Compound & Space group & Case & Functional & avg. transverse strain ε$_{T}$ [%] \\
\hline
ScNi$_{5}$ & P6/mmm, No. 191 & -2.4% uniaxial strain along [0001] & GGA-PBE & 0.644 \\
LaPt$_{5}$ & P6/mmm, No. 191 & -1.6% uniaxial strain along [1-100] & r²SCAN & 0.530 \\
Ba$_{3}$Ru$_{2}$O$_{7}$ & I4/mmm, No. 139 & -1% uniaxial strain along [001] & GGA-PBEsol & 0.604 \\
zinc oxide & - & +1% uniaxial strain along [11-20] & GGA-PBE & -0.352 \\
GaBNAs & P-6m2 & -1% uniaxial strain along [11-20] & PBE+D3(BJ) & 0.165 \\
Mo$_{2}$S$_{3}$Te & P3m1, No. 156 & -0.5% uniaxial strain along [11-20] & rVV10 & 0.105 \\
ZrSnS$_{2}$Se$_{2}$ & P3m1, No. 156 & -2% uniaxial strain along [1-100] & PBE+D3(BJ) & 0.468 \\
SnSi$_{4}$Ge$_{5}$ & I$\bar{4}$m2, No. 119 & -1% uniaxial strain along [110] & GGA-PBEsol & 0.289 \\
Ba$_{2}$ZrTiO$_{6}$ & P4/mmm, No. 123 & +1% uniaxial strain along [001] & r²SCAN & -0.230 \\
Li4AgInSn2 & R-3m & -0.75% uniaxial strain along [11-20] & GGA-PBE & 0.271 \\
Hf$_{2}$Si$_{2}$PI & P4mm, No. 99 & -2% uniaxial strain along [001] & GGA-PBEsol & 0.375 \\
MoSSe & P$\bar{6}$m2, No. 187 & +1% uniaxial strain along [11-20] & rev-vdW-DF2 & -0.191 \\
Zn7S2Se5 & R3m & +1.5% uniaxial strain along [0001] & GGA-PBE & -0.348 \\
calcium phosphide & P$\bar{3}$m1, No. 164 & +2% uniaxial strain along [11-20] & GGA-PBEsol & -1.421 \\
Si$_{7}$C & P3m1, No. 156 & +0.8% uniaxial strain along [11-20] & GGA-PBE & -0.179 \\
MgSnCSe & R3m, No. 160 & -0.8% uniaxial strain along [11-20] & GGA-PBEsol & 0.245 \\
matlockite-type BaFBr & P4/nmm, No. 129 & +2.4% uniaxial strain along [110] & GGA-PBEsol & -0.737 \\
In$_{3}$GaAl$_{2}$N$_{6}$ & P3m1, No. 156 & +0.75% uniaxial strain along [1-100] & GGA-PBEsol & -0.203 \\
NaYbSe$_{2}$ & R$\bar{3}$m, No. 166 & -3% uniaxial strain along [1-100] & GGA-PBE & 0.767 \\
titanium disulfide & P$\bar{3}$m1, No. 164 & +2.25% uniaxial strain along [11-20] & PBE+D3(BJ) & -0.393 \\
L10 NiZn & - & +1% uniaxial strain along [110] & GGA-PBE & -0.377 \\
MnCoNi$_{6}$ & P4/mmm, No. 123 & +3% uniaxial strain along [001] & GGA-PBE & -0.999 \\
In$_{2}$Ga$_{2}$SSe$_{3}$ & P3m1, No. 156 & -3% uniaxial strain along [11-20] & PBE+D3(BJ) & 0.681 \\
NiO & R-3m & +1% uniaxial strain along [11-20] & GGA-PBEsol & -0.375 \\
HfZr$_{2}$Nb$_{2}$N$_{5}$ & R3m, No. 160 & -1% uniaxial strain along [0001] & r²SCAN & 0.353 \\
SrCaVO$_{4}$ & I4mm, No. 107 & -0.8% uniaxial strain along [001] & GGA-PBEsol & 0.210 \\
LaYLu$_{2}$O$_{6}$ & Pm, No. 6 & -1% uniaxial strain along [100] & r²SCAN & 0.251 \\
YAgGe & P$\bar{6}$2m, No. 189 & -2% uniaxial strain along [11-20] & r²SCAN & 0.521 \\
zinc germanium nitride & P3m1, No. 156 & +0.8% uniaxial strain along [11-20] & GGA-PBE & -0.179 \\
LaAgTa$_{2}$O$_{7}$ & I$\bar{4}$m2, No. 119 & -2% uniaxial strain along [110] & GGA-PBEsol & 0.755 \\
Al$_{2}$B$_{3}$N$_{5}$ & R3m, No. 160 & -1.5% uniaxial strain along [0001] & GGA-PBEsol & 0.225 \\
Cd$_{3}$Be$_{3}$S$_{5}$Se & P3m1, No. 156 & +1% uniaxial strain along [0001] & r²SCAN & -0.302 \\